1. Mg$_{2}$AsN$_{3}$ (Cmc2$_{1}$), arsenic-site vacancy (V$_\text{As}$), in equilibrium with the competing phases the host would decompose into: r2SCAN with HSE06 band edges (remark: further charges may be stable) formation energy at the VBM for charge state -3 16.21 eV, formation energy at the VBM for charge state -4 19.82 eV